With WC, we obtain for a sheet of SnBi2Te4 (on the lattice of GeBi2Te4) an E_vac − E_CBM of 4.10 eV.